{"compound": "rhombohedral cadmium chloride (CdCl2)", "space_group": "R-3m, no. 166", "system": "+2% (0001) biaxial strain, out-of-plane dimension fixed", "method": "PBE+D3(BJ)", "strain-induced change in total energy [meV atom⁻¹]": 3.465, "mean in-plane stress (negative in compression) [GPa]": 1.395}
{"compound": "tetragonal SnSiGe2", "space_group": "I-42d, no. 122", "system": "(001) in-plane biaxial strain of -3%", "method": "GFN1-xTB (tight binding)", "strain-induced change in total energy [meV atom⁻¹]": 14.81, "mean in-plane stress (negative in compression) [GPa]": -3.217}
{"compound": "molybdenum selenide (MoSe2)", "system": "ultrathin sheet, in-plane εxx = εyy = -1%", "method": "GFN1-xTB (tight binding)", "strain-induced change in total energy [meV atom⁻¹]": 1.953, "mean normal membrane stress (tension positive) [N/m]": -0.965}
{"compound": "HfZrO4", "space_group": "P-4m2", "system": "-3% biaxial strain in the (001) plane, other dimensions held", "method": "PET-OMat-S (machine-learned potential)", "strain-induced change in total energy [meV atom⁻¹]": 39.21, "mean in-plane stress (negative in compression) [GPa]": -19.54}
{"compound": "orthorhombic SnGeSi2O8", "space_group": "Imm2, no. 44", "system": "(010) in-plane biaxial strain of +1%", "method": "SevenNet-0 (machine-learned potential)", "strain-induced change in total energy [meV atom⁻¹]": 3.773, "mean in-plane stress (negative in compression) [GPa]": 6.138}
{"compound": "N-phase NaNbO3", "system": "+1.5% strain along [0001], no Poisson relaxation", "method": "vdW-DF2", "strain-induced change in total energy [meV atom⁻¹]": 1.425, "uniaxial tensile stress (negative in compression) [GPa]": 2.284}
{"compound": "monoclinic Hf3SiO8", "space_group": "C2/m, no. 12", "system": "(010) in-plane biaxial strain of +2%", "method": "PBE", "remark": "doubtful", "strain-induced change in total energy [meV atom⁻¹]": 9.534}
{"compound": "monoclinic Au4Ag intermetallic", "space_group": "C2/m, no. 12", "system": "+1.5% strain along [010], no Poisson relaxation", "method": "PET-OMAD-S (machine-learned potential)", "strain-induced change in total energy [meV atom⁻¹]": 2.182, "uniaxial tensile stress (negative in compression) [GPa]": 2.692}
{"compound": "tetragonal Pt2Bi intermetallic", "space_group": "P4/nmm, no. 129", "system": "+1% (100) biaxial strain, out-of-plane dimension fixed", "method": "PET-OMAD-S (machine-learned potential)", "strain-induced change in total energy [meV atom⁻¹]": 3.325, "mean in-plane stress (negative in compression) [GPa]": 2.674}
{"compound": "cubic magnesium arsenide (Mg3As2)", "space_group": "Pn-3m, no. 224", "system": "(001) in-plane biaxial strain of +0.8%", "method": "PBEsol", "strain-induced change in total energy [meV atom⁻¹]": 0.957, "mean in-plane stress (negative in compression) [GPa]": 0.812}
{"compound": "rhombohedral Al2CS", "space_group": "R3m, no. 160", "system": "uniaxially strained by +1% along [11-20]", "method": "PET-OMAD-S (machine-learned potential)", "strain-induced change in total energy [meV atom⁻¹]": 0.885, "uniaxial tensile stress (negative in compression) [GPa]": 1.813}
{"compound": "19H-SiC", "system": "uniaxially strained by +1.5% along [0001]", "method": "MACE-MPA-0 (machine-learned potential)", "strain-induced change in total energy [meV atom⁻¹]": 3.822, "uniaxial tensile stress (negative in compression) [GPa]": 7.633}